monoclinic (P21/c) ZrO2 with Nd on 18.8% of the cation sites and compensating vacancies on 4.69% of the O sites, stress-free, one quasi-random Zr26Nd6O61 cell / DFT (r2SCAN) (remark: not checked against measurements) / mean optical permittivity 4.66
tetragonal (P42/nmc) Hf0.5Zr0.5O2 with La on 6.25% of the cation sites and compensating vacancies on 1.56% of the O sites, stress-free, one quasi-random Hf15Zr15La2O63 cell / DFT (PBEsol) (remark: not checked against measurements; the tetragonal cell is distorted, and is tetragonal only on average) / mean optical permittivity 5.30